B3LYP-D4/C-PCM with no outer waters predicts that aqueous [MoO2(OH)2(H2O)] (distorted trigonal bipyramidal, singlet) has a Mo–O_oxo distance of 1.703 angstrom, a r(Mo-OH) of 1.897 angstrom and a r(Mo–O_water) of 2.483 angstrom.